Simulation summary

At the r2SCAN molecular dynamics level, the recoil ejection of H from the surface of HF-modified H-Si(111) (originally one H on each top Si, 5.2 HF/nm² added) (H atom 1.44 Å below the topmost atom, with 1 H-Si bond to the surface, 4.168 eV recoil along the outward surface normal, 1.15 nm² cell, 0 K, single trajectory) shows a F_restoring on H at t = 1.95 fs of 2.03 eV/Å, a F_restoring on H at t = 4.16 fs of 2.73 eV/Å, a F_restoring on H at t = 6.98 fs of 2.50 eV/Å, a F_restoring on H at t = 11.44 fs of 0.92 eV/Å, a F_restoring on H at t = 20.12 fs of 0.30 eV/Å and a F_restoring on H at t = 43.15 fs of -0.01 eV/Å.